Simulation summary

According to DFT (r2SCAN), the (0001) facet of Li2BaMg(PO4)2 (#147) has an ionization potential of 5.37 eV.

According to DFT (r2SCAN), the (001) facet of CuIn2AsS2 (#119) has an ionization potential of 5.27 eV.